Crystal & System & Functional & Remark & Quadrupole coupling C_Q of ¹⁷O [MHz] \\
\hline
a-InGaZnO4 (low density, 4.75 g/cc) & O atom (bonded to 2 Ga and 1 Zn; 3.01 Å from the defect) at an O vacancy holding one H (charge +1; as H on metal; the missing O was bonded to 2 Ga and 1 Zn; nearest metals Ga at 1.7 Å, Ga at 1.9 Å, Zn at 2.3 Å, Ga at 3.6 Å and In at 3.8 Å) & LAK on r2SCAN geometries & such values missed their lab check; a learned potential made the glass & 4.18 \\